Calculated properties

formula & space group & theory & result \\
\hline
BiCdTe & R-3m & HSE06 with spin-orbit coupling & SOC-induced band gap narrowing (HSE06) 0.00 eV; energy gap E_g from HSE06 neglecting spin-orbit interaction 0.00 eV \\
Sc2GeTe & R-3m & HSE06 with spin-orbit coupling & SOC-induced band gap narrowing (HSE06) 0.00 eV \\
CuInSnGeAs4 & I-4 & HSE06 with spin-orbit coupling & SOC-induced band gap narrowing (HSE06) 0.11 eV \\
Bi8Te3 & R-3m & HSE06 with spin-orbit coupling & SOC-induced band gap narrowing (HSE06) 0.00 eV; energy gap E_g from HSE06 neglecting spin-orbit interaction 0.00 eV \\
pilsenite (Bi4Te3) & - & HSE06 with spin-orbit coupling & SOC-induced band gap narrowing (HSE06) 0.00 eV \\
KHgP & P63/mmc & HSE06 with spin-orbit coupling & SOC-induced band gap narrowing (HSE06) 0.00 eV \\
Na3PbTe & R-3m & HSE06 with spin-orbit coupling & SOC-induced band gap narrowing (HSE06) 0.00 eV; energy gap E_g from HSE06 neglecting spin-orbit interaction 0.00 eV \\